a shorted capacitor of polar (Pca21) Hf0.5Zr0.5O2 (001) between Ti-ended TiN(111) electrodes, 8 cation planes thick, ordered alloy, rock-salt TiN strained to fit the film, single domain, polarization counted from cubic fluorite, with Al in place of all the outermost cations and 1/2 O removed for each outermost cation at its top interface, polarized toward the top interface
functional: RPBE on r2SCAN+rVV10 geometries
remark: the same calculation in HSE06 missed its lab check; an interface reacted
n-type Schottky barrier with polarisation pointing away from the interface: 0.77 eV
electron Schottky barrier height with polarization pointing toward the interface: 0.51 eV
φ_Bp at the interface where P points from the electrode into the film: 3.37 eV
Φ_p (P pointing toward the interface): 3.63 eV